Computed values

## (100) monoclinic Zr19Te20 surface in Pm, no. 6
r²SCAN results
surface energy σ: 1.0 J/m^2

## (010) orthorhombic LaNiGa surface in Pnma, no. 62, spin polarization neglected
r²SCAN results
surface energy σ: 1.0 J/m^2

## (0001) hexagonal KNbO2 surface in P63/mmc, no. 194
r²SCAN results
remark: may be polar
surface energy σ: 2.0 J/m^2

## (101) orthorhombic Zr5In7Ga5Sn3 surface in F222, no. 22
r²SCAN results
surface energy σ: 1.0 J/m^2

## (010) orthorhombic RbCu2VSeS3 surface in Ama2, no. 40
r²SCAN results
surface energy σ: 0.2 J/m^2

## (111) tetragonal Mn4RuSiB2 surface in I4/mcm, no. 140
r²SCAN results
surface energy σ: 2.4 J/m^2

## (132) tetragonal Ag2PbBeS4 surface in I-4, no. 82
r2SCAN+rVV10 results
remark: perhaps lowered by a distortion
surface energy σ: 0.6 J/m^2

## (011) orthorhombic Pb4PtIr3O14 surface in Pmna, no. 53
r²SCAN results
surface energy σ: 1.2 J/m^2